DFT results

transition-state theory on optB88-vdW//r2SCAN+rVV10 gives the reaction O-[C3H9Si]* + MoOCl4 → O-MoOCl3* + [C3H9Si]Cl at a full inhibitor layer of (dimethylamino)trimethylsilane (bound by SiMe3(NMe2) + H* → SiC3H9* + C2H7N; 2.8 per nm²), less one molecule per cell, on a-SiO₂ with an OH site density of 4.1 sites/nm² (at a gas pressure of 10 Pa, in a 1.45 nm² simulation cell) (remark: not checked against measurements; from a constrained structure, not a true saddle; one patch of a glass that a learned potential made; the slab has a lower form; with estimated vibrations) a log10 of the rate constant from the adsorbed state in s⁻¹ at 400 °C of -2.0.